Ga2Hg2Mn in Fmmm, No. 69, -2.4% biaxial strain parallel to (001) by DFT (PBEsol) (remark: not the ground state) → maximum first-shell bond length around mercury 2.909 Å, out-of-plane strain ε_⊥ for the (001) orientation 1.510 %
BeCd2HgTe4 in Pm, +1.5% biaxial strain in the (010) plane by DFT (PBE) → maximum first-shell bond length around mercury 2.897 Å, out-of-plane strain ε_⊥ for the (010) orientation -1.159 %
MgCd2HgSe4 in Pmm2, -1.5% uniaxial strain along [010] by DFT (PBE) → maximum first-shell bond length around mercury 2.705 Å, mean ε_trans 0.504 %
CsHg4K3Sb4 in P2/m, No. 10, uniaxial strain ∥ [100]: +1.5% by DFT (PBE) → maximum first-shell bond length around mercury 2.861 Å, mean ε_trans -0.486 %
Ag2HgNi in C2/m, No. 12, -1.6% biaxial strain parallel to (100) by DFT (PBE) → maximum first-shell bond length around mercury 3.105 Å